DFT results

Formula; Symmetry; Case; Theory; Remark; Electron band mass [m_e]
Cl3CsGe; P2_1/m, No. 11; -; DFT (PBE); -; 1.36
Cd3SSeTe; Imm2; -; PBE+D3; -; 0.07
ZnCdSn2O6; R3; -; MS2; -; 0.18
2H-MoTe2; -; 2D sheet, 3 ML; rVV10; -; 0.56
GeS4Sn; -; 2D sheet; PBE+D3(BJ); -; 0.40
Sb4Se3Te3; P2/m, No. 10; 2D sheet, number of layers: 1; DFT-LDA; -; 0.11
GeO8SiSn2; Immm, No. 71; -; DFT (PBE); -; 0.22
ScTaO4; C2/m; -; rSCAN; -; 0.95
HfSe6Zr2; R-3, No. 148; 2D sheet, 2 ML; PBE+D3(BJ); -; 0.34
F4MgZn; P-42_1m, No. 113; -; DFT (PBE); -; 0.51
MgCd2C3N6; C2/m; -; DFT-LDA; -; 0.85
Al5Ga3S2Se3Te3; Pm, No. 6; -; r2SCAN+D3(BJ); -; 0.50
GeIn2O7Si; Imma, No. 74; -; r2SCAN meta-GGA; -; 0.27
BCs4Ga3Se12; P1, No. 1; -; mBJ; -; 1.55
CdZnBr4; C2/m; -; PBE+D3; -; 0.26
AgIO3; P6_3, No. 173; -; DFT (PBE); -; 1.19
Bi2SbScSe2Te4; Pm, No. 6; -; DFT-LDA; doubtful; 0.32
Mg4O5Zn; Immm, No. 71; -; RPBE; -; 0.34
Ga4Al2AsN3P2; C2; -; DFT (PBE); doubtful: the gap is so narrow that the bands may be inverted; 0.09
As4CdGe2Mg; I-4, No. 82; -; SCAN; -; 0.05
As4Ge3O2Si; P1, No. 1; -; PBE+D3; -; 0.27
Bi2S2BrCl; Pmn21; -; LAK; -; 0.48
GaInSe2; Cm, No. 8; 2D sheet, 2 ML; vdW-DF2; -; 0.14
TiPt2Te2Se4; -; sheet; r2SCAN meta-GGA; doubtful; 0.67